First-principles data

Crystal & Space group & expt. & Functional & Formation energy [eV atom⁻¹] \\
\hline
IrS2 & Pnnm, #58 & IrS2 (Pnma): formation enthalpy -138 kJ/mol & r2SCAN & -0.41 \\
K3FeIF5 & P4/m, #83 & - & r²SCAN+U & -2.43 \\
Rh2GeTe2 & P63/mmc & - & r²SCAN+rVV10 & -0.40 \\
NaCrO2(SO4) & Ama2, #40 & - & r²SCAN+U & -1.78 \\